formula & symmetry & case & functional & remark & result \\
\hline
SiH$_{3}$CH$_{3}$* → SiH$_{2}$CH$_{3}$* + H* on Co-precovered, Si-terminated CoSi$_{2}$(111) (5.4 Co/nm²) & - & lateral cell area: 1.12 nm² & harmonic transition-state theory on r2SCAN+rVV10//rev-vdW-DF2 & the same calculation in rev-vdW-DF2 missed its lab check on clean surfaces' barriers; may include the slab's own magnetism; an adsorbed state may be short-lived; it may split as it lands; the saddle has no imaginary mode on a rigid slab & log10 k$_{fwd}$ (s⁻¹) at 200 °C 13.0; log10 k$_{fwd}$ (s⁻¹) at 300 °C 13.1; log10 k$_{fwd}$ (s⁻¹) at 400 °C 13.0 \\
third transition state in the aqueous cleavage of the Si-O bond of SiF-O at a corner of the prism Si6O9, on the edge between its two triangles, whose other corners bear H (a cluster model of SiO2) by H3PO4 & - & 3 further explicit waters, etchant at 1 mol/L, associative path; at this point: H transfer & ωB97M-V/SMD//B3LYP-D4 & - & Si-O WBO (bond to leaving group) 0.42; IAO charge on the central Si atom 1.86 e; IAO charge on the leaving O -0.88 e \\
Al(CH$_{3}$)$_{3}$Br* on Al-terminated D0₂₃ (tI16) ZrAl$_{3}$(110) & - & - & RPBE//rev-vdW-DF2 & the same calculation in rev-vdW-DF2 missed its lab check & formation energy ΔE$_{f}$ with respect to solid aluminum and gaseous HBr, CH$_{4}$ and H$_{2}$ 0.56 eV \\
Al(N(CH3)2)3 adsorbed on Al/Sc-terminated Al3Sc(111) precovered with 2.0 Me-amd per nm² & - & 2.03 nm² cell, Me-amd: N,N'-dimethylacetamidinate & optB88-vdW//rev-vdW-DF2 & the same calculation in rev-vdW-DF2 missed its lab check on clean surfaces & adsorption energy ΔE$_{ads}$ (exothermic negative) -1.79 eV; change in adsorption energy relative to the clean surface (positive = weaker binding) 0.34 eV \\
HfO$_{2}$ (amorphous) on MoS$_{2}$ (monolayer) & - & O atom (bonded to 1 H at 0.99 Å and 3 Hf at 2.27 to 2.29 Å; bonded to the added H; 5.0 Å into the amorphous HfO2 from the interface) at interstitial H (charge +1; 5.4 Å into the amorphous HfO2 from the interface) in a stack & r2SCAN ΔSCF on HSE06+D3(BJ) geometries & atoms' shifts narrowly missed their lab check; one small model of the interface & O 1s CLS vs. mean BE inside defect-free a-HfO$_{2}$ 1.65 eV \\
a-In–Ga–Zn–O with cation ratio In:Ga:Zn = 3:1:1 & - & O atom (bonded to 3 In and 1 Ga at 1.88 to 2.29 Å), defect-free, melt-quenched sample 6 & HSE06 on r2SCAN geometries & such values missed their lab check; a learned potential made the glass & ¹⁷O quadrupole coupling constant (C_Q) -2.55 MHz \\
intermediate in the aqueous cleavage of the Sn-O bond of Sn(OH)3-OZn(OH)(H2O)2 (a cluster model of an oxide of In, Ga, Zn or Sn, such as IGZO or ITO) by HF & - & 3 further explicit waters, etchant at 1 mol/L, a path on which the metal first binds the new group; at this point: with the bond whole and a new group other than water on the metal & ωB97M-V/SMD//B3LYP-D4 & - & Sn-O WBO (bond to leaving group) 0.43; IAO charge on the central Sn atom 1.96 e; IAO charge on the leaving O -0.99 e; Wiberg bond index of the newly formed Sn–F bond 0.42 \\
a-In–Ga–Zn–O with cation ratio In:Ga:Zn = 1:2:1 & - & O atom (bonded to 1 In, 2 Ga and 1 Zn; to 2 Ga and 1 Zn without the defect; 2.00 Å from the defect) at an O vacancy with one H 3.3 Å away (charge -1; as H on metal; the missing O was bonded to 2 Ga and 1 Zn; the metals nearest to the vacant site are In at 1.5 Å, Ga at 1.8 Å, Zn at 2.1 Å, In at 3.2 Å and Ga at 3.3 Å) & r²SCAN & not checked against measurements; a learned potential made the glass; metals trap two of the electrons, and in HSE06 such forms are almost never as stable as charge +1; without the cell's charged background, about 0.2 eV higher per unit of positive charge; with the core hole its sign may differ & initial-state O 1s core-level shift (CLS) from the mean O binding energy in the defect-free film -0.53 eV; O 1s binding energy shift in the initial-state approximation, relative to the same atom without the defect -0.16 eV \\
Al$_{3}$Pd$_{2}$ & #164 & free-standing 2.06 nm thick (0001) film, slab of 20 atomic planes cleaved to leave Al 1.02 Å above the underlying Pd plane on each face, conduction along [11-20] at 300 K & PBEsol + non-self-consistent spin-orbit coupling on rescaled r2SCAN geometries & not checked against measurements & Sharvin conductance per unit width with E$_{F}$ shifted by -0.2 eV 14.8 G₀/nm; Sharvin conductance per unit width with E$_{F}$ shifted by -0.1 eV 14.0 G₀/nm; Sharvin conductance per unit width with E$_{F}$ shifted by +0.1 eV 13.9 G₀/nm; Sharvin conductance per unit width with E$_{F}$ shifted by +0.2 eV 14.0 G₀/nm \\
bare Ir(111) substrate & - & ordered monolayer of the carboxylic acid C7H5F9O2 (R-COOH → RCOO* + ½ H2, R = 1H,1H,2H,2H-perfluorohexyl), 2.24 × 10¹⁴ molecules/cm², 1 per cell & rev-vdW-DF2 & not checked against measurements; a thicker slab probably binds a little more strongly & monolayer formation energy per molecule from the uncoated substrate and the vapor (negative values favorable) -1.13 eV; reaction energy per unit area relative to the uncoated surface and gas-phase molecules (negative = favorable) -2.5 eV/nm² \\
unsupported 6-cation-layer HfO$_{2}$ (001) slab cleaved from the monoclinic P21/c phase & - & dopants in the surface cation layer: 1 Zr for Hf in a bare 2×1 cell of 53 Å² & PBEsol on r2SCAN+rVV10 geometries & the same calculation in r2SCAN+rVV10 missed its lab check & segregation energy from the film's middle (negative if favorable) -0.153 eV per Zr \\
first intermediate in the aqueous cleavage of the Ge-Si bond of Ge(OH)2-Si on an edge of a ten-atom cage cut from silicon and capped with H, as on a (100) face, with Si elsewhere (a cluster model of SiGe) by HF2⁻ & - & 3 further explicit waters, etchant at 1 mol/L, associative path; at this point: adduct & B3LYP-D4/C-PCM & - & length of the Ge–Si bond to the leaving group 2.398 Å; Ge–F bond distance (new bond) 2.105 Å; angle between the newly formed bond and the leaving-group bond 87 degrees \\